Simulation summary

| Formula | Symmetry | Case | Theory | Result | expt. |
|---|---|---|---|---|---|
| Sr6GeN2S | P4/mmm | - | GGA-PBEsol | volume per atom 25.8 Å³/atom | - |
| CHf2N2Ti | #44 | (001) plane strained biaxially by +2.25% | SevenNet-0 (machine-learned potential) | volume per atom 11.6 Å³/atom | - |
| Br2F2Ti | #65 | (010) plane strained biaxially by -0.8% | PBE+D3(BJ) | lattice parameter a 3.880 Å; lattice parameter b 16.09 Å; cell length c 3.875 Å; mass density 3.372 g/cm^3; nearest-neighbor distance averaged over all atoms 2.125 Å; smallest first-neighbour distance of titanium 1.938 Å | - |
| CrO4V | #113 | (100) plane strained biaxially by +2.4% | GGA-PBE | net spin moment 0.50 μ_B/atom | - |
| InNaSe | P4/mmm | - | GGA-PBE | bulk elastic modulus 19 GPa | - |
| Mn2Ti | #194 | (0001) plane strained biaxially by +1% | GGA-PBE | lattice parameter a 4.776 Å; cell length c 7.736 Å; mass density 6.856 g/cm^3; nearest-neighbor distance averaged over all atoms 2.474 Å; smallest first-neighbour distance of titanium 2.760 Å; distance from Ti to its farthest first-shell neighbor 2.922 Å | unstrained Mn2Ti (MgZn2 type (C14), P63/mmc): a = 4.81, c = 7.88 Å |
| TiO2 | P6222 | -2% biaxial strain in the (10-10) plane | GGA-PBE | strain energy E_s 4.674 meV per atom; ⟨σ_∥⟩ (tension positive) -1.715 GPa | - |
| RbC8 | P6/mmm | - | r2SCAN+D4 | DOS near E_F (about ±0.2 eV) 0.228 states/eV per atom | - |
| Ba2FeO6Ta | #123 | - | LAK | net spin moment 0.49 μ_B/atom | - |
| Au | - | - | GGA-PBEsol | bulk elastic modulus 176 GPa | bulk modulus 173 GPa (fcc, 293 K, adiabatic, from elastic moduli) |
| MgO5Sn2 | #63 | - | SevenNet-l3i5 (machine-learned potential) | volume per atom 13.5 Å³/atom | - |
| Ba2FeVO6 | Pmm2 | -2.4% uniaxial strain along [100], other dimensions held | GGA-PBEsol | net spin moment 0.37 μ_B/atom | - |
| Al2CoNb | #119 | - | MACE-MPA-0 (machine-learned potential) | lowest ω_opt(Γ) (< 0 if imaginary) 105.8 1/cm | - |
| LiAsBr4 | C2/m | - | GW (G0W0@LDA) | computed minimum direct band gap 3.523 eV | - |
| CoIrNb2 | #123 | - | MACE-MPA-0 (machine-learned potential) | elastic stiffness constant C44 67.19 GPa; highest phonon frequency at q = 0 for the cell used in the calculation 230.4 1/cm; Voigt-Reuss-Hill Poisson ratio ν_VRH 0.362; longitudinal sound velocity v_l (polycrystalline) 5.168 km/s; aggregate shear-wave velocity V_S 2.404 km/s; Debye temperature from elastic constants 324.4 K | - |
| Si4TiV | #38 | (010) plane strained biaxially by +2.4% | PET-OMat-S (machine-learned potential) | strain energy E_s 9.285 meV per atom; ⟨σ_∥⟩ (tension positive) 4.727 GPa | - |